DFT results

Task: estimate the DD-r2SCAN result for substitutional Al on the Si site (AlSi) in disilicon dinitride oxide (Si$_2$N$_2$O) (Cmc2$_1$, No. 36) (net spin moment: 2 μB for charge +1, 1 μB for charge 0).
Answer: donor level (+1/0) above E$_v$ 0.89 eV and donor ionization energy (+1/0) 7.16 eV

Task: estimate the DD-r2SCAN result for interstitial H in HfO2 (Pca21) (net spin 0 μB at charge +1 and 1 μB at charge 0) (remark: one charge is never the lowest (negative U)).
Answer: donor level (+1/0) above E$_v$ 5.93 eV and donor ionization energy (+1/0) 0.95 eV

Task: estimate the DFT-HSE06 result for intralayer W_i in freestanding 1L-WS$_2$ (2H, biaxial strain ε = +2%) (remark: the same atoms are lower as another defect; such values missed their lab check).
Answer: donor level (+1/0) above E$_v$ 0.16 eV, donor ionization energy (+1/0) 1.71 eV and defect level ε(+1/0) with respect to the vacuum level -5.86 eV

Task: estimate the dielectric-dependent range-separated hybrid r2SCAN result for substrate-free 1L 2H-MoS$_2$ with one Hf adatom (remark: the same atoms are lower as another defect; such values missed their lab check).
Answer: acceptor ionization energy (0/-1) 2.63 eV, acceptor level (0/-1) below E$_c$ 0.12 eV and defect level ε(0/-1) with respect to the vacuum level -4.03 eV

Task: estimate the G₀W₀@r2SCAN + r2SCAN relaxation energies result for substitutional La on the C site (LaC) in 4H-silicon carbide (site 2b, first coordination shell 4 × Si, average site–Si distance 1.88 Å) (remark: less sure for a partly filled d or f shell; a charge may not be stable; an unsure finite-size correction; the host's gap may be too narrow; not converged with the cell's size; not checked against measurements).
Answer: transition level (+5/+4) above E$_v$ 0.23 eV

Task: estimate the rev-vdW-DF2 result for Co adatom on free-standing monolayer h-BN (remark: such values missed their lab check).
Answer: donor level (+1/0) above E$_v$ 1.00 eV, defect level ε(+1/0) with respect to the vacuum level -4.97 eV, acceptor ionization energy (0/-1) 3.85 eV and defect level ε(0/-1) with respect to the vacuum level -2.12 eV

Task: estimate the r2SCAN+rVV10+SOC result for substrate-free 1L 2H-WSe$_2$ with one In adatom (remark: such values missed their lab check).
Answer: donor level (+1/0) above E$_v$ 0.96 eV, donor ionization energy (+1/0) 0.45 eV, defect level ε(+1/0) with respect to the vacuum level -4.13 eV, acceptor ionization energy (0/-1) 1.76 eV, acceptor level (0/-1) below E$_c$ -0.35 eV and defect level ε(0/-1) with respect to the vacuum level -3.33 eV

Task: estimate the DFT-HSE06 result for substitutional Hf on the Zn site (HfZn) in zinc telluride (ZnTe) (remark: spin-orbit coupling matters here, and is left out; less sure for a partly filled d or f shell).
Answer: double donor level (+2/+1) above E$_v$ 0.95 eV, double donor level (+2/+1) below E$_c$ 1.37 eV, donor level (+1/0) above E$_v$ 1.67 eV, donor ionization energy (+1/0) 0.65 eV, acceptor ionization energy (0/-1) 2.15 eV and acceptor level (0/-1) below E$_c$ 0.17 eV